At the r2SCAN+U level, MoPO4 in Cmcm (remark: without LO-TO splitting) shows a highest-frequency Γ mode without LO–TO splitting of 1206 cm^-1.